DFT results

Compound	Space group	System	Method	Result
alpha-quartz SiO2	No. 154	S substituting for O neighboring a H interstitial, C1 geometry, q = +1	r²SCAN	bond length r(H–S) in the defect centre 1.365 Å; net integrated spin magnetization 0 μ_B
2H-WS2	-	H interstitial, 2H structure with measured lattice constants, Cs-symmetric defect in charge state 0	PBEsol	bond length r(H–S) in the defect centre 1.478 Å